Calculated properties

Compound & Case & Theory & Remark & E(+3/+2) - E$_{VBM}$ [eV] & E$_{CBM}$ - E(+3/+2) [eV] \\
\hline
m-HfO$_2$ & interstitial Rh atom, μ$_{tot}$(q = +3) = 0 μB, μ$_{tot}$(q = +2) = 1 μB & HISS & an unsure charge correction; this method missed its lab check & 1.74 & 4.83 \\